Computed values

HfZr3WC5 (space group No. 160) by r2SCAN -> near-Fermi-level density of states (DOS, window half-width ≈ 0.4 eV) 0.212 states/eV per atom
BaCo2N2 (space group I4/mcm), C substituting for N, 1 in 12 by optB86b-vdW -> near-Fermi-level density of states (DOS, window half-width ≈ 0.4 eV) 0.351 states/eV per atom
Au5Cu6Zn (space group No. 71), gallium atom occupying a gold lattice site (Ga(Au)) (site 2 of 3), 1/15 substitution by HISS -> near-Fermi-level density of states (DOS, window half-width ≈ 0.4 eV) 0.222 states/eV per atom
Ba2Rh5Ge4 (space group Fmmm) by LDA -> near-Fermi-level density of states (DOS, window half-width ≈ 0.4 eV) 0.427 states/eV per atom
Sc2ZrO (space group Cmmm) by HSE06 -> near-Fermi-level density of states (DOS, window half-width ≈ 0.4 eV) 0.653 states/eV per atom
ScZn2 (space group No. 194), indium atom occupying a zinc lattice site (In(Zn)) (6-fold site), 1/24 substitution by r2SCAN -> near-Fermi-level density of states (DOS, window half-width ≈ 0.4 eV) 0.747 states/eV per atom
NbPt6Ga (space group No. 123), neutral platinum-on-gallium antisite defect (Pt(Ga)), supercell of 32 atoms by r2SCAN+SOC -> near-Fermi-level density of states (DOS, window half-width ≈ 0.4 eV) 0.518 states/eV per atom
MgSc2Si2 (space group No. 127) by mBEEF -> near-Fermi-level density of states (DOS, window half-width ≈ 0.4 eV) 0.339 states/eV per atom
In5Al (space group No. 65) by r2SCAN (remark: doubtful) -> near-Fermi-level density of states (DOS, window half-width ≈ 0.4 eV) 0.452 states/eV per atom
As3Se4, Sb substituting for As (site 1 of 2) in a sheet, 1 in 12 by r2SCAN+SOC (remark: doubtful) -> near-Fermi-level density of states (DOS, window half-width ≈ 0.4 eV) 0.361 states/eV per atom
TaNb6Pd (space group No. 139), neutral tantalum-site vacancy (V(Ta)), supercell of 32 atoms by PBEsol -> near-Fermi-level density of states (DOS, window half-width ≈ 0.4 eV) 0.972 states/eV per atom
Sr2Ga3 (space group No. 63) by PBEsol -> near-Fermi-level density of states (DOS, window half-width ≈ 0.4 eV) 0.603 states/eV per atom, Hill shear modulus 27.57 GPa, VRH Young's modulus 67.05 GPa, Poisson's ratio (Hill) 0.216, aggregate compressional wave velocity VP 4.017 km/s, transverse wave speed cT in a polycrystalline solid 2.417 km/s
Ca3Sc3ZnS8 (space group R-3m), neutral Zn-on-Sc antisite, 60-atom cell by PBEsol (remark: doubtful) -> near-Fermi-level density of states (DOS, window half-width ≈ 0.4 eV) 0.221 states/eV per atom
TiAg4 (space group C2/m), Sc substituting for Ti, 1 in 6 by optB88-vdW -> near-Fermi-level density of states (DOS, window half-width ≈ 0.4 eV) 0.643 states/eV per atom
V4In2CN (space group No. 164), boron atom occupying a nitrogen lattice site (B(N)), 1/4 substitution by HSE12s (remark: doubtful: the cell isn't fully relaxed) -> near-Fermi-level density of states (DOS, window half-width ≈ 0.4 eV) 0.533 states/eV per atom
Hf2RuGe2 (space group No. 127), neutral hafnium-site vacancy (V(Hf)), supercell of 30 atoms by r2SCAN -> near-Fermi-level density of states (DOS, window half-width ≈ 0.4 eV) 0.451 states/eV per atom
W3VS4Se4 (space group P3m1) by rVV10 -> near-Fermi-level density of states (DOS, window half-width ≈ 0.4 eV) 0.163 states/eV per atom, spin polarization around the Fermi energy -29.48 %, maximum local spin moment 0.798 μ_B
CaFeB (space group No. 129), neutral calcium self-interstitial (Ca(i)), supercell of 24 atoms by revTPSS -> near-Fermi-level density of states (DOS, window half-width ≈ 0.4 eV) 0.667 states/eV per atom, spin polarization around the Fermi energy -31.57 %, total magnetization of the cell 5.999 μ_B, maximum local spin moment 0.885 μ_B
TaV5Rh2 (space group No. 115), neutral tantalum-on-rhodium antisite defect (Ta(Rh)), supercell of 32 atoms by PBEsol -> near-Fermi-level density of states (DOS, window half-width ≈ 0.4 eV) 0.938 states/eV per atom
Mg6GaSn (space group No. 123), germanium atom occupying a tin lattice site (Ge(Sn)), 1/8 substitution by PBEsol -> near-Fermi-level density of states (DOS, window half-width ≈ 0.4 eV) 0.368 states/eV per atom
TiTa5W6 (space group No. 12), neutral tantalum-site vacancy (V(Ta)) (site 2 of 3), supercell of 24 atoms by GAM -> near-Fermi-level density of states (DOS, window half-width ≈ 0.4 eV) 1.020 states/eV per atom
Hf4C2AsTe (space group No. 187), phosphorus atom occupying a carbon lattice site (P(C)), 1/8 substitution by HSE06 -> near-Fermi-level density of states (DOS, window half-width ≈ 0.4 eV) 0.214 states/eV per atom
YbMgSi (space group No. 62), silver atom occupying a magnesium lattice site (Ag(Mg)), 1/8 substitution by HSE06 -> near-Fermi-level density of states (DOS, window half-width ≈ 0.4 eV) 0.313 states/eV per atom
SrPt3Si2 (space group No. 194), neutral interstitial oxygen atom (O(i)), supercell of 36 atoms by MS-PBEl (remark: doubtful) -> near-Fermi-level density of states (DOS, window half-width ≈ 0.4 eV) 0.408 states/eV per atom
Co3NiAl4 (space group P4/mmm), neutral Al vacancy (next to 8 Co), 32-atom cell by HSE12s -> near-Fermi-level density of states (DOS, window half-width ≈ 0.4 eV) 0.216 states/eV per atom, spin polarization around the Fermi energy -6.43 %, maximum local spin moment 1.763 μ_B
V8Mo4Cr (space group C2/m) by r2SCAN+rVV10 -> near-Fermi-level density of states (DOS, window half-width ≈ 0.4 eV) 1.023 states/eV per atom
La7Ni16 (space group No. 42) by r2SCAN+rVV10 -> near-Fermi-level density of states (DOS, window half-width ≈ 0.4 eV) 0.612 states/eV per atom
Sc6CuTe2 (space group No. 189) by HSE06 -> near-Fermi-level density of states (DOS, window half-width ≈ 0.4 eV) 0.716 states/eV per atom, Hill shear modulus 49.74 GPa, VRH Young's modulus 122.5 GPa, single-crystal elastic constant C11 140.5 GPa, single-crystal elastic constant C12 52.80 GPa, single-crystal elastic constant C13 44.77 GPa
sudovikovite (platinum diselenide), indium atom occupying a platinum lattice site (In(Pt)), 1/9 substitution by LDA -> near-Fermi-level density of states (DOS, window half-width ≈ 0.4 eV) 0.277 states/eV per atom
Hf2S (space group P63/mmc) by TM -> near-Fermi-level density of states (DOS, window half-width ≈ 0.4 eV) 0.453 states/eV per atom
Ti8CO4 (space group P-4m2), neutral Ti vacancy (next to 4 O), 26-atom cell by MS-PBEl -> near-Fermi-level density of states (DOS, window half-width ≈ 0.4 eV) 0.625 states/eV per atom
L12 TiRh3, zinc atom occupying a rhodium lattice site (Zn(Rh)), 1/24 substitution by r2SCAN+SOC -> near-Fermi-level density of states (DOS, window half-width ≈ 0.4 eV) 0.806 states/eV per atom